Computed values

nitrogen volume diffusion in crystalline fcc silver by r2SCAN meta-GGA (remark: this method missed its lab check) → migration energy of the N interstitial 0.63 eV
N diffusion along the Σ5 (001) twist grain boundary in fcc Cu by DFT (PBEsol) (remark: the same calculation in r2SCAN missed its lab check; may depend on the cell's width) → energy barrier for interstitial nitrogen migration parallel to [310] 0.49 eV, energy barrier for interstitial nitrogen migration parallel to [-130] 0.50 eV
N migration along the fcc Au Σ11 (113)[1-10] symmetric tilt GB by r2SCAN meta-GGA (remark: this method missed its lab check) → energy barrier for interstitial nitrogen migration parallel to [1-10] 0.67 eV, energy barrier for interstitial nitrogen migration parallel to [33-2] 0.78 eV